A Zn atom (bonded to 4 O at 1.97 to 2.03 Å) in low-density amorphous InGaZnO<sub>4</sub> (4.75 g/cm³) (non-defective cell, melt-quench realization 4) was studied in HSE06 on r2SCAN geometries (remark: such values missed their lab check; a learned potential made the glass; the sign means little, as η is near 1), where its C_Q (e²qQ/h) of ⁶⁷Zn equals -19.5 MHz.